* fcc-Au(111)/hcp-Ru(0001) heterointerface, from bottom to top, interface supercell of 13:16 surface cells, strain no more than 1.4%, close-packed rows 14° off those of the crystal before: r2SCAN (remark: an idealized interface) net charge per unit area of the bottom Au from Bader analysis -1.8 e/nm², net Bader charge per unit area of the upper Ru 1.8 e/nm²